Compound & Space group & Case & experiment & Method & Remark & Result \\
\hline
tetragonal SrCaTe4 & P4/nbm & (100) slab, 10.3 Å thick layer & - & DFT (PBEsol) & - & surface energy 0.47 J/m2 \\
rhombohedral ScCu4P2 & R-3m & (11-20) slab, 7.8 Å thick layer & - & HSEsol & doubtful: it includes the strain energy of another functional's geometry & surface energy 1.31 J/m2 \\
trigonal Sr2Ni4GeSi & P-3m1 & - & - & DFT (PBEsol) & without LO-TO splitting & highest zone-center phonon frequency 354 cm-1 \\
orthorhombic yttrium scandate & Imma & - & YScO3 (amorphous): band gap 6.0 eV (film) & DD-r²SCANH & - & calculated widest gap near the Fermi level 6.189 eV; calculated gap between filled and empty levels 6.189 eV \\